Simulation summary

| Crystal | Symmetry | Case | Method | Remark | Result |
|---|---|---|---|---|---|
| β-gallia | C2/m | Mg_Ga, charge +1, spin 1, on the Ga site with 6 O at a mean 2.00 Å, about C1 symmetry, nucleus: Ga with 4 O at 1.81 to 1.90 Å, 3.34 Å from the atom with the most spin | r²SCAN on HSE06 geometries | the sign means little, as η is near 1 | ⁶⁹Ga quadrupole coupling constant -26.3 MHz |
| wurtzite gallium mononitride | P6₃mc | v_Ga–Fe_Ga pair, charge -2, spin 3, about C1 symmetry, nucleus: Ga with 4 N at 1.92 to 1.96 Å, 5.54 Å from the atom with the most spin | r²SCAN on HSE06 geometries | - | ⁶⁹Ga quadrupole coupling constant 13.7 MHz; atomic spin population (Voronoi partitioning) -0.007 electrons |
| indium gallium zinc oxide | P2/m | Sb_Ga, Ga and Zn ordered in rows, charge +1, spin 1/2, about Cs symmetry, nucleus: Ga with 5 O at 1.85 to 2.24 Å, 3.43 Å from the atom with the most spin, mean of 2 alike | r²SCAN on HSE06 geometries | this charge is never the stable one; the sign means little, as η is near 1 | ⁶⁹Ga quadrupole coupling constant -14.3 MHz |